Computed values

Compound & Case & Functional & Remark & ¹⁷O C_Q [MHz] & Quadrupole asymmetry parameter η \\
\hline
InGaZnO$_{4}$ (amorphous, low density, 5.53 g/cm³) & O atom (of a hydroxyl; neighbours Ga at 1.91 Å (which has 4 O), Zn at 2.01 Å (4 O), In at 2.41 Å (6 O); H at 0.996 Å; 1.0 Å from the defect) at interstitial H (charge +1; as a hydroxyl; nearest metals Zn at 2.4 Å, Ga at 2.5 Å, Ga at 2.5 Å, In at 2.6 Å and In at 3.0 Å) & HSE06 on r2SCAN geometries & such values missed their lab check; a learned potential made the glass & -5.18 & 0.73 \\